Calculated properties

GGA-PBEsol predicts that a sheet of HfSe2 (+0.5% biaxial strain in its plane) has an E_vac − E_CBM of 5.56 eV.
DFT-LDA gives an ultrathin sheet of PtSeTe (+1% biaxial strain in its plane) (remark: doubtful) an E_vac − EF of 5.32 eV.